| compound | space group | system | theory | remark | result |
|---|---|---|---|---|---|
| Sc5Sb4Se | I4/m | - | HSE06 | - | DOS near EF (about ±0.4 eV) 0.253 states/eV per atom |
| Ti2NbAl5 | I4/mmm, no. 139 | - | AM05 | - | DOS near EF (about ±0.4 eV) 0.618 states/eV per atom |
| Ca4LaY3Te8 | R-3m, no. 166 | Te-site Se (Se_Te) (next to 3 Ca, 1 La and 2 Y), site fraction 1/16 | LDA | - | DOS near EF (about ±0.4 eV) 0.428 states/eV per atom |
| Zr4CS | P2/m, no. 10 | - | rev-vdW-DF2 | - | DOS near EF (about ±0.4 eV) 0.711 states/eV per atom |
| La2Ir3PdSi4 | P-4m2, no. 115 | neutral Si-site vacancy (V_Si) (site 1 of 3), simulation box of 30 atoms | r2SCAN-L | - | DOS near EF (about ±0.4 eV) 0.657 states/eV per atom |
| Pt2Ge | P31m | Au substituting for Pt (11-fold site), 1 in 18 | PBEsol | - | DOS near EF (about ±0.4 eV) 0.179 states/eV per atom |
| CaIn5O8 | F-43m, no. 216 | In-site Sn (Sn_In) (4-fold site), site fraction 1/20 | r2SCAN | - | DOS near EF (about ±0.4 eV) 0.077 states/eV per atom |
| Hf8Ni6CuAu | Cm, no. 8 | - | r2SCAN+rVV10 | - | DOS near EF (about ±0.4 eV) 0.646 states/eV per atom |
| epsilon-Ti2N | P42/mnm, no. 136 | neutral H interstitial (H_i), simulation box of 24 atoms | revTPSS | - | DOS near EF (about ±0.4 eV) 0.476 states/eV per atom |
| Nb3Au2 | I4/mmm, no. 139 | Nb-site vanadium (next to 2 Au and 12 Nb), site fraction 1/15 | r2SCAN | - | DOS near EF (about ±0.4 eV) 0.637 states/eV per atom |
| CoZnSb | F-43m, no. 216 | Sb-site Pb (Pb_Sb), site fraction 1/8 | HSE06 | - | DOS near EF (about ±0.4 eV) 0.501 states/eV per atom |
| Ti2V3C4 | C2/m | Sn substituting for V (6-fold site), 1 in 9 | HSE06 | - | DOS near EF (about ±0.4 eV) 0.327 states/eV per atom |
| Hf2MnCo3 | P63/mmc | Nb substituting for Hf, 1 in 12 | SOGGA | not the ground state | DOS near EF (about ±0.4 eV) 1.218 states/eV per atom; spin polarization near EF -10.76 %; total spin magnetic moment of the cell 19.19 μ_B; max. atomic spin moment ms 2.108 μ_B |
| Y12Ni6Sn | Im-3, no. 204 | Ni-site Pd (Pd_Ni), site fraction 1/12 | r2SCAN | - | DOS near EF (about ±0.4 eV) 0.791 states/eV per atom |
| Ta3CrAl2C2 | P3m1, no. 156 | neutral Ta-site vacancy (V_Ta) (site 2 of 3), simulation box of 32 atoms | HSE06 | - | DOS near EF (about ±0.4 eV) 0.282 states/eV per atom |
| cubic Laves phase TiCo2 | - | Ti-site Mg (Mg_Ti), site fraction 1/8 | TPSS | - | DOS near EF (about ±0.4 eV) 1.386 states/eV per atom |
| CrRh6Sn | P4/mmm, no. 123 | neutral C interstitial (C_i), simulation box of 32 atoms | r2SCAN | - | DOS near EF (about ±0.4 eV) 0.802 states/eV per atom; spin polarization near EF 21.85 %; max. atomic spin moment ms 2.382 μ_B |
| Ir5In2Sn5 | I4mm, no. 107 | - | GAM | doubtful: the average over energy may be far from the value at the Fermi level itself, and can even change the other way | DOS near EF (about ±0.4 eV) 0.404 states/eV per atom |
| SrZn2Al5 | Immm, no. 71 | Al-site Ga (Ga_Al) (7-fold site), site fraction 1/20 | r2SCAN+D4+SOC | - | DOS near EF (about ±0.4 eV) 0.247 states/eV per atom |
| La5Ag2Zn | I4/mcm, no. 140 | - | r2SCAN+SOC | - | DOS near EF (about ±0.4 eV) 1.085 states/eV per atom |
| Nb2VW | P4/mmm | Fe substituting for V, 1 in 8 | PBEsol | not the ground state; doubtful | DOS near EF (about ±0.4 eV) 1.093 states/eV per atom |
| Sr2IrNi | R3m, no. 160 | Ir-site Pd (Pd_Ir), site fraction 1/7 | r2SCAN | - | DOS near EF (about ±0.4 eV) 1.012 states/eV per atom |
| Mg4La2PtCu | Amm2, no. 38 | - | TM | - | DOS near EF (about ±0.4 eV) 0.604 states/eV per atom |
| Ta5In | C2/m | - | HSE06 | - | DOS near EF (about ±0.4 eV) 0.591 states/eV per atom |